DFT results

single Mo adatom on W(110) with Pd in a quarter of its top layer by DFT (PBEsol) (remark: not checked against measurements; the added element's arrangement is assumed) → E_a for hopping along the fast-diffusion direction 1.317 eV, exchange-mechanism migration barrier of the adatom at the surface 1.028 eV